Computed values

r2SCAN meta-GGA predicts that a Ga atom (neighbours O at 1.92, 1.96 and 1.99 Å; H at 1.61 and 1.87 Å; nearest metal Ga at 3.02 Å; 1.61 Å from the defect) at an O vacancy holding two H (charge 0; as two H on metals; the missing O was bonded to 2 Ga and 1 Zn; nearest metals Ga at 1.7 Å, Ga at 1.9 Å, Zn at 2.0 Å, Ga at 3.0 Å and Ga at 3.2 Å) in amorphous ternary oxide containing gallium and zinc in a mole ratio of 5 to 1 (remark: such values missed their lab check; a learned potential made the glass) has a C_Q(⁷¹Ga) of -27.1 MHz and a quadrupolar asymmetry parameter η_Q of 0.80.

r2SCAN meta-GGA gives an O atom (bonded to 2 In and 1 Zn; 2.72 Å from the defect) at interstitial H (charge -1; as H on metal; nearest metals In at 1.8 Å, In at 2.0 Å, Zn at 2.9 Å, Zn at 3.1 Å and In at 3.4 Å) in amorphous ternary oxide containing indium and zinc in a mole ratio of 2 to 1 (remark: such values missed their lab check; a learned potential made the glass; usually not the lowest form at this charge) a C_Q (e²qQ/h) of ¹⁷O of 6.22 MHz and a quadrupolar asymmetry parameter η_Q of 0.45.

RPBE//rev-vdW-DF2 gives CHC-precovered Ir(211) (3.7 CHC per nm²) with adsorbed CN (1.09 nm² cell) (remark: the same calculation in rev-vdW-DF2 missed its lab check on clean surfaces; the search may have missed a lower arrangement of the layer) a formation energy E_f with respect to gaseous CH4, NH3 and H2 of 2.54 eV and a change in adsorption energy relative to the clean surface (positive = weaker binding) of 0.22 eV.

RPBE//rev-vdW-DF2 predicts that AlClI3* dissociating to AlClI2* + I* on Al/Cu-terminated η2-CuAl(001) (b < c < a) (remark: the top lies below the separated reactants or products) has an activation energy from the adsorbed reactant of -0.01 eV.